{"formula": "OH-terminated amorphous Al₂O₃ (7.2 OH nm⁻²)", "case": "isopropoxodimethylaluminium adsorbed on a full inhibitor layer of acetylacetone (enol) (bound by Hacac + OH* → C5H7O2* + H2O; 3.6 per nm²), simulation cell cross-section 1.11 nm²", "xc": "transition-state theory on r2SCAN+rVV10", "remark": "not checked against measurements; one patch of a glass that a learned potential made; the slab has a lower form; with estimated vibrations", "Arrhenius desorption activation energy of the intact molecule at 250 °C [eV]": 1.58, "log10 of the pre-exponential factor for molecular desorption in s⁻¹ at 250 °C": 21.5, "log10(k_des/s⁻¹) for molecular desorption at 150 °C": 2.6, "log10(k_des/s⁻¹) for molecular desorption at 250 °C": 6.2, "log10(k_des/s⁻¹) for molecular desorption at 350 °C": 8.7}
{"formula": "OH-terminated amorphous HfO₂ (6.7 OH nm⁻²)", "case": "dimethylbis(methylcyclopentadienyl)hafnium adsorbed on a full inhibitor layer of acetic acid (bound by AcOH + OH* → C2H3O2* + H2O; 6.7 per nm²), less one molecule per cell,, simulation cell cross-section 1.19 nm²", "xc": "transition-state theory on r2SCAN+rVV10", "remark": "not checked against measurements; one patch of a glass that a learned potential made; with estimated vibrations", "Arrhenius desorption activation energy of the intact molecule at 250 °C [eV]": 0.69, "log10 of the pre-exponential factor for molecular desorption in s⁻¹ at 250 °C": 18.4, "log10(k_des/s⁻¹) for molecular desorption at 150 °C": 10.1, "log10(k_des/s⁻¹) for molecular desorption at 250 °C": 11.7, "log10(k_des/s⁻¹) for molecular desorption at 350 °C": 12.8}
{"formula": "bare W(110)", "case": "tetrakis(dimethylamido)hafnium adsorbed on a full inhibitor layer of methanesulfonic acid (bound by MeSO3H → CH3SO3* + ½ H2; 6.1 per nm²), 1.48 nm² cell", "xc": "transition-state theory on r2SCAN+rVV10", "remark": "not checked against measurements; with estimated vibrations", "Arrhenius desorption activation energy of the intact molecule at 250 °C [eV]": 0.68, "log10 of the pre-exponential factor for molecular desorption in s⁻¹ at 250 °C": 19.1, "log10(k_des/s⁻¹) for molecular desorption at 150 °C": 11.0, "log10(k_des/s⁻¹) for molecular desorption at 250 °C": 12.5}
{"formula": "amorphous SiO2 with 4.1 OH per nm²", "case": "(1-ethyl-1,4-cyclohexadiene)(ethylbenzene)ruthenium adsorbed on a full inhibitor layer of trimethoxy(propyl)silane (bound by Si(nPr)(OMe)3 + H* → SiC5H13O2* + CH4O; 2.8 per nm²), less one molecule per cell,, 1.45 nm² cell", "xc": "transition-state theory on r2SCAN+rVV10", "remark": "not checked against measurements; one patch of a glass that a learned potential made; the slab has a lower form; with estimated vibrations", "Arrhenius desorption activation energy of the intact molecule at 250 °C [eV]": 0.91, "log10 of the pre-exponential factor for molecular desorption in s⁻¹ at 250 °C": 19.1, "log10(k_des/s⁻¹) for molecular desorption at 150 °C": 8.2, "log10(k_des/s⁻¹) for molecular desorption at 250 °C": 10.3, "log10(k_des/s⁻¹) for molecular desorption at 350 °C": 11.7}
{"formula": "amorphous Si3N4 with 4.3 NH2 and 4.3 NH per nm²", "case": "dimethylbis(methylcyclopentadienyl)hafnium adsorbed on a full inhibitor layer of acetylacetone (enol) (bound by Hacac + NH2* → C5H7O2* + NH3; 3.4 per nm²), less one molecule per cell,, 1.16 nm² cell", "xc": "transition-state theory on r2SCAN+rVV10", "remark": "not checked against measurements; one patch of a glass that a learned potential made; the slab has a lower form; with estimated vibrations", "Arrhenius desorption activation energy of the intact molecule at 250 °C [eV]": 0.79, "log10 of the pre-exponential factor for molecular desorption in s⁻¹ at 250 °C": 18.4, "log10(k_des/s⁻¹) for molecular desorption at 150 °C": 8.9, "log10(k_des/s⁻¹) for molecular desorption at 250 °C": 10.7, "log10(k_des/s⁻¹) for molecular desorption at 350 °C": 12.0}
{"formula": "bare Cu(111) slab", "case": "(cyclopentadienyl)tris(dimethylamido)hafnium adsorbed on a full inhibitor layer of 1,3-dimethylimidazol-2-ylidene (bound by IMe → C5H7N2* + ½ H2; 3.4 per nm²), simulation cell cross-section 1.48 nm²", "xc": "transition-state theory on r2SCAN+rVV10", "remark": "not checked against measurements; with estimated vibrations", "Arrhenius desorption activation energy of the intact molecule at 250 °C [eV]": 0.71, "log10 of the pre-exponential factor for molecular desorption in s⁻¹ at 250 °C": 19.1, "log10(k_des/s⁻¹) for molecular desorption at 150 °C": 10.6, "log10(k_des/s⁻¹) for molecular desorption at 250 °C": 12.2}
{"formula": "clean TiN(100)", "case": "MoCl5 adsorbed on a full inhibitor layer of butanethiol (bound by BuSH → C4H9S* + ½ H2; 5.6 per nm²), simulation cell cross-section 1.78 nm²", "xc": "transition-state theory on optB88-vdW//r2SCAN+rVV10", "remark": "not checked against measurements; the adsorbed precursor is ionized, so this holds only at about one per cell; the reference layer relaxed to a lower form; with estimated vibrations", "Arrhenius desorption activation energy of the intact molecule at 400 °C [eV]": 0.86, "log10(k_des/s⁻¹) for molecular desorption at 250 °C": 8.6, "log10(k_des/s⁻¹) for molecular desorption at 400 °C": 10.4, "log10(k_des/s⁻¹) for molecular desorption at 550 °C": 11.6}
{"formula": "bare Mo(110) slab", "case": "MoCl5 adsorbed on a full inhibitor layer of (dimethylamino)trimethylsilane (bound by SiMe3(NMe2) → SiC5H14N* + ½ H2; 2.0 per nm²), less one molecule per cell,, simulation cell cross-section 1.54 nm²", "xc": "transition-state theory on optB88-vdW//r2SCAN+rVV10", "remark": "not checked against measurements; with estimated vibrations", "Arrhenius desorption activation energy of the intact molecule at 400 °C [eV]": 6.60, "log10(k_des/s⁻¹) for molecular desorption at 250 °C": -45.6, "log10(k_des/s⁻¹) for molecular desorption at 400 °C": -31.4, "log10(k_des/s⁻¹) for molecular desorption at 550 °C": -22.4}